Computed values

According to RPBE//rev-vdW-DF2, the NH3(a) + F(a) → NH2(a) + HF(a) reaction on the Si-terminated (10-11) slab of hexagonal MoSi2 (remark: not checked against measurements) has a ΔrE for separately adsorbed species of 0.68 eV.

According to r2SCAN+rVV10, the ligand transfer F* + Si(CH3)4 → CH3* + SiF(CH3)3, which hands CH3 to a top Hf atom (originally bonded to 5 F and 3 O) on fluorinated m-HfO2(-111), F areal density 18.3 × 10¹⁴ cm⁻² (periodic surface cell, 1.31 nm² in area) (remark: not checked against measurements; other bonds change too; the starting site has a lower form; the surface is metastable, as it has a lower form) has a ΔE from separated reactants to adsorbed products, prior to desorption of 0.28 eV.

At the r2SCAN+rVV10//rev-vdW-DF2 level, the reaction Mo(NH2)I2* → Mo(NH)I2* + H* on Mo/N-terminated β-Mo2N(001) (remark: this method puts whole depositions too far uphill; the program warned about an electronic state) shows a ΔrE for separately adsorbed species of 0.10 eV.

At the rev-vdW-DF2 level, the decomposition of adsorbed Co(CH3NC(CH2)NCH3) to an adsorbed Co atom and adsorbed CH3NC(CH2)NCH3 on the Si-terminated (111) surface of CoSi2 (remark: this method puts whole depositions too far uphill) shows a ΔrE for separately adsorbed species of -0.28 eV.

According to optB88-vdW//r2SCAN+rVV10, the reaction Ru(C5H5)* + H2 → RuH* + CpH on hydroxylated monoclinic ZrO2(-111), with 4.5 bridging OH per nm², carrying the product of O-H* + RuCp2 → O-Ru(C5H5)* + CpH (1.33 nm² cell) (remark: not checked against measurements; the precursor's own reaction is doubtful) has an energy of the adsorbed products relative to the separated reactants of 0.29 eV, a reaction energy including product desorption, relative to the separated reactants of 3.20 eV and a desorption energy of the gaseous by-product of 2.91 eV.

According to r2SCAN+rVV10//rev-vdW-DF2, Ru–CH3C(CH2)CC(CH2)CH3 bond cleavage in adsorbed Ru(CH3C(CH2)CC(CH2)CH3) on Ru(10-11), with both fragments staying adsorbed (remark: this method puts whole depositions too far uphill) has a ΔrE for separately adsorbed species of -0.23 eV.

At the RPBE//rev-vdW-DF2 level, splitting of CH3C(CH)CH* into co-products CH3CCH* and CH* on the (110) face of tungsten (remark: not checked against measurements) shows a ΔrE for separately adsorbed species of -1.59 eV.

At the rev-vdW-DF2 level, the reaction CH3C(CH3)O* → CH3C(CH2)O* + H* on Cu(111) (remark: not checked against measurements) shows a ΔrE for separately adsorbed species of 0.29 eV.

According to rev-vdW-DF2, formation of cyclo[C(CCH)CHCH(O)CHCHCH]* and H* from cyclo[C(CCH2)CHCH(O)CHCHCH]* on the Mo(111) facet (remark: not checked against measurements) has a ΔrE for separately adsorbed species of -0.32 eV.

According to RPBE//r2SCAN+rVV10, the reaction Sb (second layer) + Si (top layer) → Sb (top layer) + Si (second layer) (direct exchange between the top two layers; the two bonded atoms swap places directly, with no adatom or vacancy to help) on clean Si(001)-2×1, strained by −1.5% in its plane (2.29 nm² cell) (remark: not checked against measurements) has an energy of reaction of -1.23 eV.

According to r2SCAN+rVV10, the reaction Al-O + H2O → Al-OH + H-O of one molecule with one Al-O bond in Al3O3N (amorphous) (cleavage of one 1.74 Å bond selected for a low-lying TS, attacked Al coordinated to 3 O and 1 N, departing O to 3 Al at 117° and 126° relative to the cleaved bond) (remark: this method missed its lab check on reaction energies; a learned potential made the glass; other bonds change too; the search is unsure in glasses with a metal; the attacked bond doesn't fully break) has a ΔEr with respect to the isolated gas molecule and the empty glass host (exothermic if < 0) of 0.05 eV.

According to HSE06-D3(BJ)//r2SCAN+rVV10, the reaction N-H* + Ru(EtCp)(dmpd) → N-Ru(EtCp)* + Hdmpd (Ru(EtCp)(dmpd) = (2,4-dimethylpentadienyl)(ethylcyclopentadienyl)ruthenium) on AlN(0001) with a mixed 3:1 NH2:NH3 termination, one group on every top Al atom (1.00 nm² of surface per supercell) (remark: not checked against measurements; the polar slab has an unscreened field) has a reaction energy including product desorption, relative to the separated reactants of 0.22 eV.

According to optB88-vdW//rev-vdW-DF2, O2 dissociation (O2* → 2 O*) on Rh(111) with 6.0 preadsorbed CO per nm² (slab area 1.01 × 10⁻¹⁴ cm² per cell) (remark: not checked against measurements) has a ΔrE for separately adsorbed species of -2.28 eV.

At the RPBE//r2SCAN+rVV10 level, the reaction Cl* + SiMe3* → SiMe3Cl (ligand's removal by a reducing agent's fragment; following SiMe3Cl → SiMe3* + Cl*; the grafted Si is bonded to one Al of the surface) on unpassivated Al(111) surface (slab model with a 1.10 nm² lateral cell) (remark: not checked against measurements) shows an E_rxn to fully separated products of -0.28 eV, a ΔE_rxn (adsorbed products, before desorption) of -0.14 eV and a desorption energy of the gaseous product of -0.14 eV.

According to r2SCAN+rVV10//rev-vdW-DF2, the reaction AlH(CH3)* → Al(CH3)* + H* on Al/Sc-terminated Al3Sc(111) (remark: this method puts whole depositions too far uphill) has a ΔrE for separately adsorbed species of -0.17 eV.

At the r2SCAN+rVV10 level, the reaction Si-H + H2O → Si-OH + H2 of one molecule with one Si-H bond in hydrogenated amorphous silicon carbonitride (a-SiCN:H, 39 at.% H, Si36N22C28H54 cell) (local environment of one typical 1.5 Å bond: 1 H, 1 N and 2 C around the attacked Si, 1 Si on the leaving H) (remark: this method missed its lab check on reaction energies; the glass is a bond-switching model) shows a reaction energy (relative to the gas-phase molecule and pristine glass, by-product in the gas phase, negative if exothermic) of -1.11 eV.